{"compound": "wurtzite aluminum nitride", "space_group": "P6₃mc", "system": "W at the Al position, charge +1, spin 1, about C3v symmetry, nucleus: Al with 4 N at 1.86 to 1.92 Å, 2.96 Å from the atom with the most spin, mean of 3 alike", "method": "r²SCAN on HSE06 geometries", "remark": "the isotropic part lacks core polarization", "isotropic component of the aluminum-27 hyperfine interaction [MHz]": 18.8, "axial part b of the aluminum-27 hyperfine interaction (A∥ = A_iso + 2b) [MHz]": 0.84}
{"compound": "a-SiO₂ (4.1 F/nm²)", "system": "etch step (*O)SiF3 + CHF3(g) → *OCHF2 + SiF4(g) (CHF3 breaking the last Si-O back bond; once the site has reacted with 2 HF), at the silicon atom originally bound to fluorine at 1.56, 1.57 and 1.57 Å and to oxygen at 1.60 Å, with the 1.60 Å bond being cleaved, 1.45 nm² slab model", "method": "transition-state theory on rev-vdW-DF2//r²SCAN+rVV10", "remark": "r2SCAN+rVV10 missed its lab check on barriers; a lower path may exist; one patch of a glass that a learned potential made; one site of one small amorphous model; the surface is metastable, as it has a lower form", "log10(r/s⁻¹) for barrier crossing per vacant site from the gas at 1 Torr and 25 °C": -44.9, "log10(r/s⁻¹) for barrier crossing per vacant site from the gas at 1 Torr and 250 °C": -25.2, "log10(r/s⁻¹) for barrier crossing per vacant site from the gas at 1 Torr and 600 °C": -14.5, "common logarithm of the rate coefficient in s⁻¹ for crossing the barrier from the adsorbed state at 25 °C": -38.3, "common logarithm of the rate coefficient in s⁻¹ for crossing the barrier from the adsorbed state at 250 °C": -17.2, "common logarithm of the rate coefficient in s⁻¹ for crossing the barrier from the adsorbed state at 600 °C": -5.9}
{"compound": "nitrogen on the oxygen site near the interface of a-Al₂O₃ on a-InGaZn₄O₇", "system": "d = 1.0 Å from interface 1 into a-InGaZn₄O₇, first shell 1 Al / 2 Ga / 1 Zn", "method": "HISS", "remark": "one site in one model; a metastable level in HSE06; includes a wider rearrangement of the stack; not converged with the cell's size; the same calculation in HSE06 missed its lab check", "ε(+4/+3) − E_VBM, a-InGaZn₄O₇ [eV]": 1.26}
{"compound": "In-Ga-O in the amorphous phase (In:Ga at. ratio 1:5)", "system": "O atom (bonded to 3 Ga; 3.92 Å from the defect) at interstitial H (charge -1; as a hydroxyl; nearest metals Ga at 2.5 Å, Ga at 2.6 Å, Ga at 2.8 Å, Ga at 3.0 Å and Ga at 3.2 Å)", "method": "LAK on r²SCAN geometries", "remark": "such values missed their lab check; a learned potential made the glass; metals trap two of the electrons, and in HSE06 such forms are almost never as stable as charge +1; includes a lasting rearrangement of the glass", "oxygen-17 quadrupolar coupling C_Q [MHz]": 3.20}
{"compound": "a-InGaZnO (In:Ga:Zn = 2:3:1)", "system": "Ga atom (with a share of the trapped electrons; neighbours O at 1.87, 1.91 and 1.94 Å; nearest metal Ga at 2.39 Å; 4.64 Å from the defect) at interstitial H (charge -1; as a hydroxyl; nearest metals Ga at 2.3 Å, Zn at 2.5 Å, In at 2.6 Å, Ga at 3.1 Å and In at 3.1 Å)", "method": "r2SCAN", "remark": "such values missed their lab check; a learned potential made the glass; metals trap two of the electrons, and in HSE06 such forms are almost never as stable as charge +1; includes a lasting rearrangement of the glass", "⁷¹Ga quadrupole coupling constant (C_Q) [MHz]": -27.0, "quadrupolar asymmetry parameter ηQ": 0.47}
{"compound": "(Li, V)-codoped AlN in the rocksalt structure (8.33% and 8.33% of cation sites, respectively)", "system": "relaxed lattice parameters and positions (zero stress), one Al₄₀Li₄V₄N₄₈ SQS, no configurational averaging", "method": "r2SCAN", "remark": "the same calculation in r2SCAN+rVV10 missed its lab check; a structure has almost no gap, so the k-mesh may be too coarse", "energy above the wurtzite phase [meV per formula unit]": 145.7}
{"compound": "c-silicon", "system": "Ru interstitial, neutral defect with 2 unpaired electrons", "method": "PBEsol", "remark": "from a small supercell, whose images affect the defect strongly", "Ru self-force constant (same in all directions) [eV/Å²]": 6.8}
{"compound": "reactant complex of the gas-phase silylation Ni(tmeda)Cl2 + SiHCl3 → Ni(SiCl3)(tmeda)Cl + HCl", "system": "triplet; tmeda: tetramethylethylenediamine", "method": "PBE0-D3(BJ)//ωB97X-D3(BJ)", "remark": "not checked against measurements", "relative enthalpy at 298 K (vs. separated reactants) [kJ/mol]": -22.5}
{"compound": "bare MgO(100)", "system": "ordered monolayer of the alcohol C12H26O (R-OH → RO* + H*, R = dodecyl, H* on a surface anion), 3.79 molecules per nm², 1 per cell", "method": "rev-vdW-DF2", "remark": "protons moved, so the layer isn't quite the equation's product", "number of gauche defects in the chains [per cell]": 0, "average number of bonds to the surface [per molecule]": 1, "adsorbate–surface O–Mg bond length [Å]": 2.19}
{"compound": "trinickel aluminide", "space_group": "Pm-3m", "system": "O atoms dispersed at random in the lattice interstices, 2.9 defects per 100 lattice sites, initialized ferromagnetically, no phonons, orientationally averaged, Mott two-current model without spin mixing", "method": "LDA + Kubo-Greenwood on PBEsol geometries", "remark": "not checked against measurements; spin mixing could raise it; any ferromagnetism of this host is weak, and may not be real", "residual (zero-temperature) resistivity [μΩ-cm]": 77.8, "residual electrical resistivity normalized by defect concentration [μΩ cm per % of sites]": 27}
{"compound": "interphase-boundary diffusion of F along coincidence-matched Rh(111)/N-terminated WC-prototype TaN(0001)", "system": "surface cell ratio 16:13, misorientation 13.9°, ε1 = 1.5% and ε2 = 1.5% in TaN", "method": "r2SCAN", "remark": "this method missed its lab check; an idealized interface; some host atoms leave their sites in the lowest form; the defect probably lies lower away from the interface", "segregation energy referenced to the solute's lowest-energy site in bulk Rh (negative values favor segregation) [eV]": -1.90}
{"compound": "wet chemical oxidation of the Si-Ge bond in SiGe (cluster model Si(GeH₃)(OH)F-GeH₃) by HO₂⁻ in water", "system": "microsolvated by 3 additional H2O, c(etchant) = 1 mol/L, oxidation in multiple steps", "method": "ωB97M-V/C-PCM//B3LYP-D4", "remark": "this method missed its lab check", "G_rel of the reactant complex (RC) at 25 °C, with the infinitely separated reactants set to zero [kJ/mol]": -29.6, "G_rel of the 1st TS (Si–O formation with 2-fold H transfer, 25 °C, separated reactants as reference) [kJ/mol]": 10.5, "ΔG of the first intermediate (adduct) vs. separated reactants at 25 °C [kJ/mol]": -35.5, "free energy of the second transition state (Si–Ge bond breaking) relative to the isolated reactants at 25 °C [kJ/mol]": -28.9, "ΔG(separated reactants → Int2) at 25 °C, with the bond cleaved and a new substituent on the central atom [kJ/mol]": -45.6, "Gibbs energy of the third transition state relative to the separated reactants (Ge-O forms, O-O breaks and H transfer, 25 °C) [kJ/mol]": -2.3}